Task: estimate the r²SCAN result for Sc5Zr4N10 (C2/m, #12).
Answer: volume 12.2 Å^3/atom

Q: What does r2SCAN with HSE06 band edges give for the O self-interstitial in BaAl4O7 (Pmn21, #31) (in the growth that favours it most) (remark: further charges may be stable)?
A: The defect formation enthalpy with the Fermi energy at midgap is 1.71 eV.